{"formula": "PtGeTe", "sg": "Pca21", "case": "(010) surface, 18.9 Å film", "xc": "HISS", "calculated energy band gap [eV]": 0.38}
{"formula": "Ag2SrBa2", "sg": "P4/mbm, tetragonal", "case": "point defect Sr_Ba^{×}, vs. pure elements, 30 atoms/cell", "xc": "GGA-PBEsol", "formation enthalpy [eV]": -0.02}